Simulation summary

Mg-substituted rutile TiO₂ (8-f.u. supercell, 1 Mg_Ti, 1 oxygen vacancy), lowest-energy arrangement considered, +2% biaxial epitaxial strain, (001) film, space group Cm, ideal rutile axes ordered a ≤ b, single-domain state at 0 K with strain held fixed
functional: LDA
remark: the same calculation in r2SCAN+rVV10 missed its lab check; functionals disagree on whether it's polar; undoped rutile TiO2 comes out much too soft
minimum eigenvalue of the total (electronic + ionic) dielectric tensor: 63.1
second-largest principal static dielectric constant: 77.1
static dielectric constant ε_s (largest principal component): 110

perovskite polymorph of AgNbO₃, sp. gr. P21/c, zero-stress lattice held fixed, one domain at 0 K, pseudocubic a, b, c from shortest to longest
functional: r2SCAN+rVV10 with PBEsol's Born charges and ε∞
remark: this method missed its lab check
minimum eigenvalue of the total (electronic + ionic) dielectric tensor: 36.9
second-largest principal static dielectric constant: 67.0
static dielectric constant ε_s (largest principal component): 98.4

La/Ga co-doped CaTiO₃ perovskite (2 La replacing Ca and 2 Ga replacing Ti per 8 f.u.), one quasi-random cell, stress-free, space group Pm, pseudocubic axes a ≤ b ≤ c, single domain at 0 K and fixed strain
functional: LDA
remark: the same calculation in r2SCAN+rVV10 missed its lab check; the perovskite cell's tilts and polarity may come from its cation order; functionals disagree over twofold along one direction; the cell is polar, so this may be a frozen ferroelectric's response; r2SCAN+rVV10 overestimates undoped CaTiO3's permittivity
minimum eigenvalue of the total (electronic + ionic) dielectric tensor: 61.2
second-largest principal static dielectric constant: 114
static dielectric constant ε_s (largest principal component): 136

RP Sr₂TiO₄, (001) layer, +2% equibiaxial strain, I4/mmm monodomain, Ruddlesden-Popper aristotype axes a ≤ b, constant-strain conditions at 0 K
functional: r2SCAN+rVV10 with PBEsol's Born charges and ε∞
remark: this method missed its lab check; functionals disagree on whether it's polar
minimum eigenvalue of the total (electronic + ionic) dielectric tensor: 17.2
second-largest principal static dielectric constant: 2040
static dielectric constant ε_s (largest principal component): 2040